Calculated properties

1. Ba-doped antipolar orthorhombic Pbca Hf<sub>0.5</sub>Zr<sub>0.5</sub>O<sub>2</sub> with 3.12% Ba on the cation sites and 1.56% charge-compensating O vacancies on the O sites, clamped to the polar phase's (001) plane at -3% biaxial strain, in its own lowest orientation, one quasi-random Zr16Hf15BaO63 cell: LDA (remark: not checked against measurements) relative energy with respect to the ferroelectric Pca2_1 film -87.3 meV per formula unit
2. Sc-doped tetragonal (P42/nmc) Hf<sub>0.5</sub>Zr<sub>0.5</sub>O<sub>2</sub> with Sc on 12.5% of cation sites and compensating vacancies on 3.12% of O sites, clamped to the polar phase's (001) plane at 0% biaxial strain, in its own lowest orientation, one quasi-random Hf14Zr14Sc4O62 cell: HSE06 on r²SCAN+rVV10 geometries (remark: the same calculation in r2SCAN+rVV10 missed its lab check) relative energy with respect to the ferroelectric Pca2_1 film 15.7 meV per formula unit
3. Sn-doped polar orthorhombic Hf<sub>0.5</sub>Zr<sub>0.5</sub>O<sub>2</sub> (Pca2₁) with Sn on 6.25% of cation sites, clamped to the polar phase's (111) plane at -2% biaxial strain, in its own lowest orientation, one quasi-random Hf15Zr15Sn2O64 cell: r²SCAN (remark: not checked against measurements) relative energy with respect to the ferroelectric Pca2_1 film -0.4 meV per formula unit
4. polar orthorhombic (Pca21) HfO<sub>2</sub> with Y on 6.25% of the cation sites and compensating vacancies on 1.56% of the O sites, clamped to the polar phase's (001) plane at +2% biaxial strain, in its own lowest orientation, one quasi-random Hf30Y2O63 cell: HSE06 on r²SCAN+rVV10 geometries (remark: not checked against measurements) relative energy with respect to the ferroelectric Pca2_1 film -12.2 meV per formula unit
5. Ce-doped polar orthorhombic ZrO<sub>2</sub> (Pca2₁) with Ce on 12.5% of cation sites, clamped to the polar phase's (001) plane at +2% biaxial strain, in its own lowest orientation, one quasi-random Zr28Ce4O64 cell: r²SCAN (remark: not checked against measurements) relative energy with respect to the ferroelectric Pca2_1 film -12.0 meV per formula unit
6. polar orthorhombic (Pca21) HfO<sub>2</sub> with Gd on 6.25% of the cation sites and compensating vacancies on 1.56% of the O sites, clamped to the polar phase's (001) plane at -3% biaxial strain, in its own lowest orientation, one quasi-random Hf30Gd2O63 cell: LDA (remark: not checked against measurements) relative energy with respect to the ferroelectric Pca2_1 film -62.7 meV per formula unit
7. Ti-substituted HfO<sub>2</sub> with the tetragonal P42/nmc structure and an Ti cation fraction of 12.5%, clamped to the polar phase's (001) plane at 0% biaxial strain, in its own lowest orientation, one quasi-random Hf28Ti4O64 cell: r²SCAN+rVV10 (remark: this method missed its lab check; the tetragonal cell is distorted, and is tetragonal only on average) relative energy with respect to the ferroelectric Pca2_1 film 40.9 meV per formula unit
8. tetragonal (P42/nmc) Hf0.5Zr0.5O2 with Sr on 6.25% of the cation sites and compensating vacancies on 3.12% of the O sites, clamped to the polar phase's (111) plane at -2% biaxial strain, in its own lowest orientation, one quasi-random Hf15Zr15Sr2O62 cell: HSE06 on r²SCAN+rVV10 geometries (remark: the same calculation in r2SCAN+rVV10 missed its lab check; the tetragonal cell is distorted, and is tetragonal only on average) relative energy with respect to the ferroelectric Pca2_1 film -39.5 meV per formula unit
9. monoclinic (P21/c) HfO2 with Nd on 6.25% of the cation sites and compensating vacancies on 1.56% of the O sites, clamped to the polar phase's (001) plane at -2% biaxial strain, in its own lowest orientation, one quasi-random Hf30Nd2O63 cell: r²SCAN (remark: not checked against measurements) relative energy with respect to the ferroelectric Pca2_1 film -26.0 meV per formula unit
10. Ti-doped polar orthorhombic HfO<sub>2</sub> (Pca2₁) with Ti on 6.25% of cation sites, clamped to the polar phase's (111) plane at -2% biaxial strain, in its own lowest orientation, one quasi-random Hf30Ti2O64 cell: r²SCAN+rVV10 (remark: not checked against measurements) relative energy with respect to the ferroelectric Pca2_1 film -0.4 meV per formula unit
11. orthorhombic (oIII, Pca2_1) ZrO<sub>2</sub> with 3.12% of its oxygen sites left vacant without charge compensation, clamped to the polar phase's (111) plane at 0% biaxial strain, in its own lowest orientation, Zr32O62 cell: r²SCAN (remark: not checked against measurements) relative energy with respect to the ferroelectric Pca2_1 film 0.0 meV per formula unit
12. Sc-doped tetragonal (P42/nmc) HfO<sub>2</sub> with Sc on 12.5% of cation sites and compensating vacancies on 3.12% of O sites, clamped to the polar phase's (111) plane at -2% biaxial strain, in its own lowest orientation, one quasi-random Hf28Sc4O62 cell: HSE06 on r²SCAN+rVV10 geometries (remark: the same calculation in r2SCAN+rVV10 missed its lab check; the tetragonal cell is distorted, and is tetragonal only on average) relative energy with respect to the ferroelectric Pca2_1 film -11.8 meV per formula unit